Simulation summary

formula, system, theory, remark, share of the named motion in the band [%]
bare (110)-oriented Mo, "band of the bend of CH bonded to two C and three Mo (mixed with the bend of CH bonded to two C, Mo and Pt; the 2nd highest in wavenumber of 4 such; one mode per cell) at the reacting site after the step Pt(MeCp)Me3 → Pt(MeCp)Me2* + Me*, 1.1 nm² surface cell", r²SCAN+rVV10, "other bonds also changed, which the equation doesn't show; the product may have lower forms", 35
"AlN(10-10), with one OH on each top Al and one H on each top N", "band of the bend of OH bonded to Al (2 modes per cell) at the reacting site after the step O-H* + HfCl4 → O-HfCl3* + HCl, 0.9 nm² cell", r²SCAN+rVV10, the product may have lower forms, 75
β-phase Si3N4 (0001) surface with areal densities of 6.0 NH2/nm² and 6.0 NH/nm², "band of the wag of NH2 bonded to Hf and Si (the highest in wavenumber of 3 such; one mode per cell) at the reacting site after the step N-HfCl3* + N2H4 → N-HfCl2(NHNH2)* + HCl (earlier: HfCl4 binds at N-H and loses Cl as HCl), 1.5 nm² surface cell", r²SCAN+rVV10, the product may have lower forms, 73
α-cristobalite SiO2(101) with a single-silanol density of 4.9 nm⁻², "band of the Si-O stretch of O bonded to Hf and Si (mixed with the Hf-O stretch of O bonded to Hf and Si; one mode per cell) at the reacting site after the step Hf-O-H* + HfCl4 → Hf-O-HfCl3* + HCl (earlier: HfCl4 binds at O-H and loses Cl as HCl, then H2O replaces the grafted group's Cl with OH, releasing HCl (three times)), 1.6 nm² surface cell", r²SCAN+rVV10, the product may have lower forms, 68